YInSnBr$_6$ (P312), neutral interstitial Sn, 27-atom cell, from the pure elements; OFR2 (remark: doubtful: it includes the strain energy of another functional's geometry); ΔE$_f$ 1.32 eV